DFT results

Pb6MoW3O18 [R3] was studied in MACE-MPA-0 (machine-learned potential), where its elastic stiffness c44 equals 4.66 GPa, its Poisson's ratio (Hill) equals 0.426, its longitudinal sound speed in the polycrystalline material equals 2.570 km/s, its polycrystalline shear wave velocity equals 0.921 km/s and its Debye characteristic temperature from elastic data equals 119.7 K.

GeTe2 [Pa-3] (on the lattice of PbTe2) was studied in DFT (PBEsol), where its longitudinal sound speed in the polycrystalline material equals 2.342 km/s, its polycrystalline shear wave velocity equals 1.471 km/s and its Debye characteristic temperature from elastic data equals 144.7 K.

orthorhombic carbon diselenide (CSe2) [Pnma, orthorhombic] was studied in rVV10, where its atomic volume equals 28.1 Å³ per atom.

orthorhombic Y2Fe2In [Cmmm, orthorhombic] ((010) biaxial strain, ε = +0.8%) was studied in r2SCAN meta-GGA, where its DOS within ~0.2 eV of EF equals 0.797 states/eV per atom, its total energy per atom referenced to zero strain equals 1.178 meV per atom and its ⟨σ∥⟩ (tension positive) equals 1.137 GPa.

Within HLE17, orthorhombic C2Cl4N3P [Cmcm, orthorhombic] is found to have a calculated direct band gap of 4.002 eV.

Within PET-OMat-S (machine-learned potential), PtCuPTe2 [Cmc21] (+2% biaxial strain in the (100) plane) is found to have a total energy per atom referenced to zero strain of 6.353 meV per atom and a ⟨σ∥⟩ (tension positive) of 2.282 GPa.

Within HSE06 hybrid DFT, orthorhombic ordered Cd0.25Mg0.5Zn0.25Te [Pmm2, orthorhombic] is found to have a mass density of 4.659 g/cm3, a mean NN distance of 2.736 Å, a unit-cell parameter a of 4.519 Å, a lattice constant b of 9.066 Å, a c-axis length of 6.410 Å and a mean Cd-site bond distance (CN = 4) of 2.837 Å.

tetragonal ordered RhPdSb0.5As0.5 [P4mm, tetragonal] (+2% uniaxial strain parallel to [110]) was studied in MACE-MPA-0 (machine-learned potential), where its atomic volume equals 17.1 Å³ per atom.

rhombohedral HfTaC2 [R-3m, rhombohedral] (-3% equibiaxial strain in (10-10), other strain components zero) was studied in rev-vdW-DF2, where its DOS within ~0.2 eV of EF equals 0.254 states/eV per atom, its Fermi-surface average of vF equals 7.781 10⁵ m/s, its total energy per atom referenced to zero strain equals 50.64 meV per atom and its ⟨σ∥⟩ (tension positive) equals -25.24 GPa.

Within HSE06 hybrid DFT, orthorhombic ordered Mg0.75Zn0.25O [Cmmm, orthorhombic] is found to have a bulk modulus B of 172 GPa.

Within HISS, cubic TiIrCu4 [F-43m, cubic] ((001) biaxial strain, ε = -1.2%) is found to have a DOS within ~0.2 eV of EF of 0.628 states/eV per atom, a total energy per atom referenced to zero strain of 3.923 meV per atom and a ⟨σ∥⟩ (tension positive) of -4.193 GPa.

orthorhombic Ca2MnO3 [Immm, orthorhombic] (+2.4% uniaxial strain parallel to [010]) was studied in HSE06 hybrid DFT, where its max. atomic spin moment ms equals 4.560 μ_B.